Simulation summary

r2SCAN predicts that interstitial N at the Lomer edge dislocation in Ge [Fd-3m] (Burgers vector 1/2⟨110⟩, line along ⟨110⟩, glide plane (001), core structure: 5/7 ring, one defect per 16.1 Å of line) (remark: this method missed its lab check in Si; may be much too strong, as the cell's other dislocations add to the shear; the crystal between the cell's cores is strongly sheared) has a segregation energy to the dislocation for charge state -1, sign chosen so that positive means attraction of 1.77 eV.
HSE06 on r2SCAN geometries gives Nb on Si's site at the Si core of the basal 30° Shockley partial in SiC [P63mc] (4H polytype, Burgers vector 1/3⟨1-100⟩, line along ⟨11-20⟩, glide plane (0001), core structure: glide set, with its core atoms paired along the line, one defect per 12.3 Å of line) (remark: the same calculation in r2SCAN missed its lab check in Si) a dislocation binding energy for a Fermi level 0.72 eV above the valence band maximum, positive if attractive of 0.75 eV and a dislocation binding energy for a Fermi level 2.96 eV above the valence band maximum, positive if attractive of 1.11 eV.
r2SCAN gives P-site Si at a perfect 60° dislocation with P core in cubic GaP (gallium phosphide) [F-43m, cubic] (Burgers vector 1/2⟨110⟩, line along ⟨110⟩, glide plane (111), core structure: glide set, with a 5/7 ring and a single period, one defect per 15.4 Å of line) (remark: this method missed its lab check in Si) a segregation energy to the dislocation for charge state 0, sign chosen so that positive means attraction of 0.67 eV.
r2SCAN gives Ru replacing Si at a full screw dislocation in cubic Si (silicon) [Fd-3m, cubic] (Burgers vector 1/2⟨110⟩, line along ⟨110⟩, core structure: glide set, reconstructed with a double period, one defect per 15.4 Å of line) (remark: this method missed its lab check) a dislocation binding energy for a Fermi level 0.21 eV above the valence band maximum, positive if attractive of 0.16 eV and a dislocation binding energy for a Fermi level 0.57 eV above the valence band maximum, positive if attractive of 0.42 eV.
HSE06 on r2SCAN geometries predicts that mercury on the zinc site at the undissociated basal-plane screw dislocation in hexagonal ZnO (zinc oxide) [P6_3mc, hexagonal] (Burgers vector 1/3⟨11-20⟩, line along ⟨11-20⟩, core structure: shuffle set, in the middle of a six-membered ring, one defect per 12.9 Å of line) (remark: the same calculation in r2SCAN missed its lab check in Si) has a dislocation binding energy for a Fermi level 0.03 eV above the valence band maximum, positive if attractive of 0.66 eV and a dislocation binding energy for a Fermi level 2.46 eV above the valence band maximum, positive if attractive of 0.66 eV.
r2SCAN gives substitutional Cd on the Ga site at the Ga-core 30° Shockley partial in cubic GaAs (gallium arsenide) [F-43m, cubic] (Burgers vector 1/6⟨112⟩, line along ⟨110⟩, glide plane (111), core structure: glide set, with its core atoms paired along the line, one defect per 16.0 Å of line) (remark: this method missed its lab check in Si; includes the potential of a charged line, which depends on the cell) a segregation energy from the bulk (charge state -1) to the dislocation core (charge state +1), Fermi level at mid-gap, sign chosen so that positive means attraction of 0.29 eV and a segregation energy to the dislocation for charge state -1, sign chosen so that positive means attraction of 0.22 eV.
r2SCAN gives Fe replacing Zn at a full screw dislocation in cubic ZnSe (zinc selenide) [F-43m, cubic] (1/2⟨110⟩ Burgers vector, ⟨110⟩ line direction, most stable core configuration found, defect spacing 16.0 Å along the line) (remark: this method missed its lab check in Si) a dislocation binding energy for a Fermi level 0.12 eV above the valence band maximum, positive if attractive of 0.30 eV and a dislocation binding energy for a Fermi level 1.77 eV above the valence band maximum, positive if attractive of 0.18 eV.
r2SCAN predicts that Si on In's site at the P core of the Lomer edge dislocation in InP [F-43m] (Burgers vector 1/2⟨110⟩, line along ⟨110⟩, glide plane (001), core structure: 5/7 ring, one defect per 16.7 Å of line) (remark: this method missed its lab check in Si; includes the potential of a charged line, which depends on the cell; the crystal between the cell's cores is strongly sheared) has a segregation energy to the dislocation for charge state +1, sign chosen so that positive means attraction of 0.82 eV.